Computed values

Within DFT-r2SCAN, BaCoCuO5Y [P4mm] is found to have a formation energy of -2.3 eV atom⁻¹.

Rb2LiBr3 [Cmcm] was studied in r²SCAN+rVV10, where its formation energy equals -1.9 eV atom⁻¹.

BaTe3 [P-421m] was studied in HSEsol, where its formation energy equals -1.1 eV atom⁻¹.

the Cs-Rb-Pb-Sn compound CsRbPbSn [C2/c] was studied in DFT-r2SCAN, where its formation energy equals -0.4 eV atom⁻¹.

AgPdF4 (silver palladium fluoride) [P21/c] was studied in DFT-r2SCAN, where its formation energy equals -1.4 eV atom⁻¹.

Within r²SCAN+U, As2CrO7 [C2/c] is found to have a formation energy of -1.4 eV atom⁻¹.

F3Mg2NNi [P4/mmm] was studied in r²SCAN+rVV10, where its formation energy equals -2.3 eV atom⁻¹.

BiFO2Pb [Cm] was studied in DFT-r2SCAN, where its formation energy equals -1.7 eV atom⁻¹.

Cl4CrF2K2 [C2/m] was studied in r²SCAN+U, where its formation energy equals -2.1 eV atom⁻¹.

LiCaZr2F11 (lithium calcium zirconium fluoride) [C2/m] was studied in DFT-r2SCAN, where its formation energy equals -4.0 eV atom⁻¹.

In the lab, PbI2 (P-3m1) shows a formation enthalpy of -175.2 kJ/mol (298.15 K). Within r²SCAN+rVV10, 2H-PbI2 [P-3m1] is found to have a formation energy of -0.7 eV atom⁻¹.

Within DFT-r2SCAN, Ni2Be12C3 (nickel beryllium carbide) [I4/mmm] (NSP calculation) is found to have a formation energy of -0.3 eV atom⁻¹.

Th2OsSi3 (thorium osmium silicide) [Imm2] was studied in DFT-r2SCAN, where its formation energy equals -0.7 eV atom⁻¹.

In the lab, Al2O3(H2O) (α) shows a formation enthalpy of -479 kcal/mol (298 K). delta-AlHO2 [Pnnm] was studied in DFT-PBE, where its formation energy equals -2.2 eV atom⁻¹.

Within DFT-r2SCAN, RbLaTc2O6 (rubidium lanthanum technetium oxide) [Pmma] is found to have a formation energy of -2.3 eV atom⁻¹.

the Sr-Tl-Bi compound Sr2Tl3Bi5 [Cmmm] was studied in DFT-r2SCAN, where its formation energy equals -0.4 eV atom⁻¹.